First-principles data

BEEF-vdW predicts that Ca2AsP3N8 in P1, No. 1 has an E_mix (ref. CaP2N4 and CaAs2N4, both Cc) of 11.6 meV atom⁻¹.